Simulation summary

Within HSE06, a complex of a vacant Zn site and a substitutional Li impurity at the Zn site in zincite (ZnO) (charge -2, spin 1/2, about C1 symmetry, nucleus: Zn with 4 O at 1.94 to 1.99 Å, 3.48 Å from the atom with the most spin) (remark: the isotropic part lacks core polarization) is found to have an isotropic ⁶⁷Zn hyperfine coupling a of -0.99 MHz and an axial ⁶⁷Zn hyperfine coupling b (A∥ = a + 2b) of 0.09 MHz.